The B–C complex (B_Al–C_N) in AlN (charge -1, atom: Al with 3 N at 1.90 to 1.93 Å and 1 C at 1.94 Å, 1.9 Å from the defect) was studied in PBEsol ΔSCF on r2SCAN geometries (remark: such values missed their lab check, which had only other elements), where its core-level Al 2p binding-energy shift (relative to the perfect crystal) equals -1.11 eV.

Pt on Al's site in α-Al2O3 [R-3c] (charge +1, atom: Al with 6 O at 1.82 to 2.06 Å, 2.7 Å from the defect) was studied in r2SCAN ΔSCF (remark: such values missed their lab check, which had only other elements), where its core-level Al 2p binding-energy shift (relative to the perfect crystal) equals 0.77 eV, its initial-state part of the Al 2p shift (relative to the perfect crystal) equals 0.82 eV and its final-state (screening) part of the Al 2p shift (relative to the perfect crystal) equals -0.05 eV.